DFT results

compound & case & theory & remark & shortest bond from adsorbate H to surface W [Å] \\
\hline
B2H6 adsorbed on W(110), with half a layer of O in threefold hollows (2×1) & coverage 0.88 per nm², intact & rev-vdW-DF2 & at best metastable, as a reacted form is lower in r2SCAN+rVV10 & 2.15 \\